First-principles data

Within HISS, NiRh8 (0 0 1) (space group I4/mmm) (5.6 Å thick layer) is found to have a density of states N(E) averaged over approximately EF ± 0.2 eV of 0.645 states/eV per atom.